Within DD-PBE0, hydrogen interstitial (H_i) in a-In-Sn-Zn-O with In:Sn:Zn = 4:1:1 (150-atom sample no. 3, Fermi level at the conduction band minimum, against ½H2) (remark: a learned potential made the glass; not checked against measurements) is found to have a lowest defect formation energy over all sites, charge state +1 of -1.47 eV and a formation energy E_f at the most favorable site for charge -1, with the -1 state restricted to the hydride of 0.78 eV. hydrogen interstitial (H_i) in a-In-Al-Zn-O with In:Al:Zn = 3:1:2 (154-atom sample no. 2, Fermi level at the conduction band minimum, against ½H2) was studied in DD-PBE0 (remark: a learned potential made the glass; not checked against measurements), where its lowest defect formation energy over all sites, charge state +1 equals -0.87 eV and its formation energy E_f at the most favorable site for charge -1, with the -1 state restricted to the hydride equals 0.21 eV. interstitial H in amorphous In-W-O with an In/W atomic ratio of 14/1 (156-atom sample no. 2, Fermi level at the conduction band minimum, against ½H2) was studied in HSE06 (relaxed in HSE06) (remark: a learned potential made the glass; not checked against measurements), where its lowest defect formation energy over all sites, charge state +1 equals -1.06 eV and its formation energy E_f at the most favorable site for charge -1, with the -1 state restricted to the hydride equals 0.60 eV. interstitial H in amorphous In-W oxide (In:W = 5:1) (165-atom sample no. 2, Fermi level at the conduction band minimum, against ½H2) was studied in HSE06 hybrid DFT (remark: a learned potential made the glass; not checked against measurements; includes a lasting rearrangement of the glass), where its minimum formation energy across sites in the -1 charge state (O–H configuration with two electrons trapped nearby) equals -0.36 eV. Within HSE06 hybrid DFT, interstitial H in amorphous In-Si-O with an In/Si atomic ratio of 5/1 (155-atom sample no. 5, Fermi level at the conduction band minimum, against ½H2) (remark: a learned potential made the glass; not checked against measurements) is found to have a lowest defect formation energy over all sites, charge state +1 of -1.17 eV, a formation energy E_f at the most favorable site for charge -1, with the -1 state restricted to the hydride of 1.24 eV and a minimum formation energy across sites in the -1 charge state (O–H configuration with two electrons trapped nearby) of -0.03 eV. interstitial H in amorphous In-Si-O with an In/Si atomic ratio of 14/1 (152-atom sample no. 4, Fermi level at the conduction band minimum, against ½H2) was studied in r2SCAN meta-GGA (remark: a learned potential made the glass; not checked against measurements), where its lowest defect formation energy over all sites, charge state +1 equals -1.43 eV and its formation energy E_f at the most favorable site for charge -1, with the -1 state restricted to the hydride equals 1.68 eV. Within DD-PBE0, interstitial H in amorphous In-Ga-Zn oxide (In:Ga:Zn = 2:2:1) (168-atom sample no. 4, Fermi level at the conduction band minimum, against ½H2) (remark: a learned potential made the glass; not checked against measurements) is found to have a lowest defect formation energy over all sites, charge state +1 of -0.46 eV and a formation energy E_f at the most favorable site for charge -1, with the -1 state restricted to the hydride of -0.03 eV. Within HSE06 hybrid DFT, interstitial H in amorphous Sn-Zn oxide (Sn:Zn = 1:2) (154-atom sample no. 2, Fermi level at the conduction band minimum, against ½H2) (remark: a learned potential made the glass; not checked against measurements; corrected for the glass's own relaxation) is found to have a lowest defect formation energy over all sites, charge state +1 of -1.27 eV. Within HSE06 (relaxed in HSE06), interstitial H in amorphous In2O3 (in cells of 150 atoms) (150-atom sample no. 4, Fermi level at the conduction band minimum, against ½H2) (remark: a learned potential made the glass; not checked against measurements; includes a lasting rearrangement of the glass) is found to have a minimum formation energy across sites in the -1 charge state (O–H configuration with two electrons trapped nearby) of 0.13 eV.